{"formula": "RbHgRhF₆", "sg": "P312", "xc": "r²SCAN shifted to the HSE06 gap", "optical absorption edge at 1 μm⁻¹ (direct transitions only) [eV]": 3.66, "calculated absorption onset relative to the band gap [eV]": 0.12, "optical absorption edge at 10 μm⁻¹ (direct transitions only) [eV]": 3.97, "direct contribution to the absorption coefficient at 589 nm [per μm]": 0.00, "photovoltaic efficiency limit of a 0.5 μm film from direct optical transitions [%]": 0.6}